DFT results

With SOGGA, we obtain for C3I3Sb3 (R-3c) (at a pressure of 3 GPa) a mean electron mass of 0.54 m_e.